First-principles data

a slab of N-terminated rocksalt TiN(111) (7 atomic layers) sandwiched between two C11b WSi₂(110) electrodes (stacking sequence from the bottom, 3:7:3 surface-cell match, coherency strain at most 1%, relative azimuthal rotation of close-packed rows between neighbours 19° then 19°) was studied in LAK + Landauer transport (remark: the same calculation in r2SCAN missed its lab check on sharp joins of pure metals; an idealized interface; sensitive to the cell, as the crystal has few channels), where its RA equals 12.1 fΩ m², its R̄ equals 61.0 % and its area-normalised Landauer conductance, G/A equals 0.05054 ×10¹⁵ S/m².
Within r2SCAN + Landauer transport, the Σ37 (743)[-111] symmetric tilt grain boundary in CsCl-type RuAl (remark: this method missed its lab check on pure metals' clean boundaries; may depend on the cell's size; may not be converged) is found to have a RA of 0.771 fΩ m², a R̄ of 51.3 % and an area-normalised Landauer conductance, G/A of 0.6656 ×10¹⁵ S/m².
the asymmetric 22.6° grain boundary (13 -11 3)/(7 13 -9) (Σ13) in fcc Ir was studied in r2SCAN + Landauer transport (remark: this method missed its lab check), where its RA equals 0.553 fΩ m², its mean electron reflection probability for incidence from the (13 1̄1 3) grain equals 52.7 %, its mean electron reflection probability for incidence from the (7 13 9̄) grain equals 51.7 % and its area-normalised Landauer conductance, G/A equals 0.9450 ×10¹⁵ S/m².
the asymmetric 56° grain boundary (-7 -3 2)/(-3 -1 6) in θ-CuAl2 was studied in r2SCAN + Landauer transport (remark: this method missed its lab check on pure metals' clean boundaries), where its RA equals 0.884 fΩ m², its mean electron reflection probability for incidence from the (7̄ 3̄ 2) grain equals 43.7 %, its mean electron reflection probability for incidence from the (3̄ 1̄ 6) grain equals 49.0 % and its area-normalised Landauer conductance, G/A equals 0.5243 ×10¹⁵ S/m².
Within r2SCAN + Landauer transport, the asymmetric 33.6° grain boundary (-2 -13 5)/(-3 -3 2) (Σ33) in CsCl-type OsAl (remark: this method missed its lab check on pure metals' clean boundaries; a form of nearly equal energy has another resistance) is found to have a RA of 1.22 fΩ m², a mean electron reflection probability for incidence from the (2̄ 1̄3 5) grain of 61.2 %, a mean electron reflection probability for incidence from the (3̄ 3̄ 2) grain of 63.1 % and an area-normalised Landauer conductance, G/A of 0.5104 ×10¹⁵ S/m².
Within PBEsol + Landauer transport, the Σ29 (730)[001] symmetric tilt grain boundary in fcc Rh (remark: the same calculation in r2SCAN missed its lab check) is found to have a RA of 0.464 fΩ m², a R̄ of 52.1 % and an area-normalised Landauer conductance, G/A of 1.123 ×10¹⁵ S/m².
Within r2SCAN + Landauer transport, the (11-29)[1-100] symmetric tilt grain boundary in hcp Ru (remark: this method missed its lab check; may not be converged) is found to have a RA of 0.696 fΩ m², a R̄ of 54.9 % and an area-normalised Landauer conductance, G/A of 0.7887 ×10¹⁵ S/m².
Within LAK + Landauer transport, the hcp Ru(0001) / Zr-terminated CuAl2-type Zr2Si(110) junction (stack given from the bottom upwards, 4:1 matched surface cells, coherency strain up to 1%, azimuthal misorientation 27° between successive crystals' close-packed rows) (remark: the same calculation in r2SCAN missed its lab check on sharp joins of pure metals; an idealized interface) is found to have a RA of 5.34 fΩ m², an average electron reflection coefficient, incident from the bottom Ru of 91.9 %, a R̄ for electrons incident from the upper Zr₂Si of 52.5 % and an area-normalised Landauer conductance, G/A of 0.1352 ×10¹⁵ S/m².
Within LAK + Landauer transport, the Σ13 (510)[001] symmetric tilt grain boundary in CsCl-type IrAl (remark: the same calculation in r2SCAN missed its lab check on pure metals' clean boundaries; the boundary changed form in its last relaxation) is found to have a RA of 8.60 fΩ m², a R̄ of 71.2 % and an area-normalised Landauer conductance, G/A of 0.08284 ×10¹⁵ S/m².
Within LAK + Landauer transport, the Σ5 (001) twist grain boundary in rock-salt TiC (remark: the same calculation in r2SCAN missed its lab check on pure metals' clean boundaries) is found to have a RA of 44.6 fΩ m², a R̄ of 93.2 % and an area-normalised Landauer conductance, G/A of 0.02090 ×10¹⁵ S/m².
C11b-WSi₂ (411) twin was studied in PBEsol + Landauer transport (remark: the same calculation in r2SCAN missed its lab check on pure metals' clean boundaries; sensitive to the cell, as the crystal has few channels), where its RA equals 23.8 fΩ m², its R̄ equals 76.9 % and its area-normalised Landauer conductance, G/A equals 0.03236 ×10¹⁵ S/m².
Within PBEsol + Landauer transport, the Σ3 (110)//(114) asymmetric tilt boundary about [11̄0] in body-centered cubic niobium (remark: the same calculation in r2SCAN missed its lab check) is found to have a RA of 0.548 fΩ m², a mean electron reflection probability for incidence from the (110) grain of 50.6 %, a mean electron reflection probability for incidence from the (114) grain of 51.8 % and an area-normalised Landauer conductance, G/A of 0.9333 ×10¹⁵ S/m².
the fcc Cu(111) / 3 Cl atoms per nm² / fcc Cu(111) junction (listed from the bottom up, close-packed rows parallel, the two leads aligned) was studied in LAK + Landauer transport (remark: the same calculation in r2SCAN missed its lab check on sharp joins of pure metals; an idealized interface), where its RA equals 0.411 fΩ m², its R̄ equals 31.5 % and its area-normalised Landauer conductance, G/A equals 0.7661 ×10¹⁵ S/m².
the Σ3 (55-1)/(117)[1-10] asymmetric tilt grain boundary in fluorite NiSi2 was studied in LAK + Landauer transport (remark: the same calculation in r2SCAN missed its lab check on pure metals' clean boundaries), where its RA equals 4.19 fΩ m², its mean electron reflection probability for incidence from the (551̄) grain equals 69.1 %, its mean electron reflection probability for incidence from the (117) grain equals 67.5 % and its area-normalised Landauer conductance, G/A equals 0.1629 ×10¹⁵ S/m².
Within LAK + Landauer transport, the Σ59 (7-13)[11-2] symmetric tilt grain boundary in fcc Ag (remark: the same calculation in r2SCAN missed its lab check) is found to have a RA of 0.151 fΩ m², a R̄ of 11.7 % and an area-normalised Landauer conductance, G/A of 0.7791 ×10¹⁵ S/m².
Within r2SCAN + Landauer transport, the Σ97 (5 5 12)[1-10] symmetric tilt grain boundary in bcc Mo (remark: this method missed its lab check) is found to have a RA of 0.739 fΩ m², a R̄ of 47.2 % and an area-normalised Landauer conductance, G/A of 0.6390 ×10¹⁵ S/m².
the Σ29 (423)[11-2] symmetric tilt grain boundary in L12 Al3Sc was studied in r2SCAN + Landauer transport (remark: this method missed its lab check on pure metals' clean boundaries), where its RA equals 1.97 fΩ m², its R̄ equals 52.3 % and its area-normalised Landauer conductance, G/A equals 0.2659 ×10¹⁵ S/m².
the W2N (fcc metal with ordered N in half of its octahedral holes)(001) / fcc Cu(111) junction (stack given from the bottom upwards, 3:10 matched surface cells, coherency strain up to 1.1%, azimuthal misorientation 14° between successive crystals' close-packed rows) was studied in LAK + Landauer transport (remark: the same calculation in r2SCAN missed its lab check on sharp joins of pure metals; an idealized interface; may not be converged), where its RA equals 2.95 fΩ m², its average reflected fraction of electrons incident from the lower W₂N crystal equals 66.0 %, its ⟨R⟩ for electrons impinging from the top Cu lead equals 78.2 % and its area-normalised Landauer conductance, G/A equals 0.2439 ×10¹⁵ S/m².
Within PBEsol + Landauer transport, the Mo-terminated A15 Mo3Si(001) / 2.8 O atoms per nm² / Mo2Si-terminated A15 Mo3Si(001) junction (bottom-up layer sequence, 0° between close-packed rows) (remark: the same calculation in r2SCAN missed its lab check on sharp joins of pure metals; an idealized interface) is found to have a RA of 0.656 fΩ m², a R̄ of 34.3 % and an area-normalised Landauer conductance, G/A of 0.5228 ×10¹⁵ S/m².
Within r2SCAN + Landauer transport, the Mo-terminated A15 Mo3Si(001) / 7 atomic planes of N-terminated rock-salt TiN(111) / Mo-terminated A15 Mo3Si(001) junction (listed from the bottom up, matched at 3:10:3 surface cells, strained by up to 3.9%, close-packed rows parallel) (remark: this method missed its lab check on sharp joins of pure metals; an idealized interface; may not be converged; a lower structure may exist) is found to have a RA of 3.71 fΩ m², a R̄ of 75.1 % and an area-normalised Landauer conductance, G/A of 0.2024 ×10¹⁵ S/m².
Within LAK + Landauer transport, the Σ41 (443)[1-10] symmetric tilt grain boundary in CsCl-type RhAl (remark: the same calculation in r2SCAN missed its lab check on pure metals' clean boundaries; a lower structure may exist; may not be converged) is found to have a RA of 4.17 fΩ m², a R̄ of 62.9 % and an area-normalised Landauer conductance, G/A of 0.1509 ×10¹⁵ S/m².
the Cu (fcc)/PdAl (B20) interface in the (111)/(001) orientation (stack given from the bottom upwards, 17:4 matched surface cells, coherency strain up to 1.7%, azimuthal misorientation 5° between successive crystals' close-packed rows) was studied in LAK + Landauer transport (remark: the same calculation in r2SCAN missed its lab check on sharp joins of pure metals; an idealized interface), where its RA equals 2.40 fΩ m², its average electron reflection coefficient, incident from the bottom Cu equals 78.0 %, its R̄ for electrons incident from the upper PdAl equals 39.8 % and its area-normalised Landauer conductance, G/A equals 0.2452 ×10¹⁵ S/m².
the Σ5 (210)[001] symmetric tilt grain boundary in C11b MoSi2 was studied in LAK + Landauer transport (remark: the same calculation in r2SCAN missed its lab check on pure metals' clean boundaries; sensitive to the cell, as the crystal has few channels), where its RA equals 7.88 fΩ m², its R̄ equals 44.9 % and its area-normalised Landauer conductance, G/A equals 0.05699 ×10¹⁵ S/m².
the N-terminated rock-salt TiN(111) / hcp Ru(0001) junction (listed from the bottom up, matched at 7:9 surface cells, strained by up to 1.2%, each crystal's close-packed rows turned from the last one's by 19°) was studied in LAK + Landauer transport (remark: the same calculation in r2SCAN missed its lab check on sharp joins of pure metals; an idealized interface), where its RA equals 1.27 fΩ m², its average reflected fraction of electrons incident from the lower TiN crystal equals 61.3 %, its ⟨R⟩ for electrons impinging from the top Ru lead equals 70.2 % and its area-normalised Landauer conductance, G/A equals 0.5165 ×10¹⁵ S/m².
Within PBEsol + Landauer transport, the fcc Al(111) / 4 atomic planes of bcc Ta(110) / fcc Al(111) junction (listed from the bottom up, matched at 6:5:6 surface cells, strained by up to 3.1%, each crystal's close-packed rows turned from the last one's by 19° then 19°, the two leads twinned) (remark: the same calculation in r2SCAN missed its lab check on sharp joins of pure metals; an idealized interface) is found to have a RA of 1.60 fΩ m², a R̄ of 70.6 % and an area-normalised Landauer conductance, G/A of 0.4418 ×10¹⁵ S/m².
the RuAl(110)/TaN(111)/RuAl(110) sandwich with CsCl-type RuAl and 7 atomic planes of N-terminated rock-salt TaN (stacking sequence from the bottom, 8:12:8 surface-cell match, coherency strain at most 3%, relative azimuthal rotation of close-packed rows between neighbours 7° then 7°) was studied in r2SCAN + Landauer transport (remark: this method missed its lab check on sharp joins of pure metals; an idealized interface; a layer is distorted or partly rebuilt; it has moments that may be an artifact), where its RA equals 4.88 fΩ m², its R̄ equals 86.9 % and its area-normalised Landauer conductance, G/A equals 0.1779 ×10¹⁵ S/m².
the (32-52) twin boundary in WC-type WC was studied in PBEsol + Landauer transport (remark: the same calculation in r2SCAN missed its lab check on pure metals' clean boundaries), where its RA equals 5.08 fΩ m², its R̄ equals 60.9 % and its area-normalised Landauer conductance, G/A equals 0.1198 ×10¹⁵ S/m².
the Σ13 (31-40)[0001] symmetric tilt grain boundary in hcp Hf was studied in PBEsol with spin–orbit coupling + Landauer transport (remark: the same calculation in r2SCAN missed its lab check; may depend on the cell's size), where its RA equals 3.36 fΩ m², its R̄ equals 62.9 % and its area-normalised Landauer conductance, G/A equals 0.1869 ×10¹⁵ S/m².
Within r2SCAN + Landauer transport, the junction of two C54 TiSi₂(001) slabs with an interlayer of 3.4 oxygen atoms per nm² (bottom → top, 0° between close-packed rows, axes a < b < c) (remark: this method missed its lab check on sharp joins of pure metals; an idealized interface) is found to have a RA of 1.21 fΩ m², a R̄ of 39.4 % and an area-normalised Landauer conductance, G/A of 0.3262 ×10¹⁵ S/m².
the asymmetric 71° grain boundary (0 0 1)/(-2 0 1) in δ-Ni2Si was studied in r2SCAN + Landauer transport (remark: this method missed its lab check on pure metals' clean boundaries), where its RA equals 1.66 fΩ m², its mean electron reflection probability for incidence from the (0 0 1) grain equals 48.2 %, its mean electron reflection probability for incidence from the (2̄ 0 1) grain equals 54.0 % and its area-normalised Landauer conductance, G/A equals 0.3085 ×10¹⁵ S/m².
Within PBEsol + Landauer transport, the Al-terminated θ-CuAl2(110) / one sheet of graphene / Al-terminated θ-CuAl2(110) junction (listed from the bottom up, matched at 1:4:1 surface cells, strained by up to 1.3%, each crystal's close-packed rows turned from the last one's by 28° then 28°, taking the sheet's zigzag rows) (remark: the same calculation in r2SCAN missed its lab check on sharp joins of pure metals; an idealized interface; may not be converged) is found to have a RA of 32.1 fΩ m², a R̄ of 96.8 % and an area-normalised Landauer conductance, G/A of 0.03012 ×10¹⁵ S/m².
Within r2SCAN + Landauer transport, the Σ15 (5-12)[11-2] symmetric tilt grain boundary in CsCl-type NiAl (remark: this method missed its lab check on pure metals' clean boundaries) is found to have a RA of 0.546 fΩ m², a R̄ of 35.6 % and an area-normalised Landauer conductance, G/A of 0.6526 ×10¹⁵ S/m².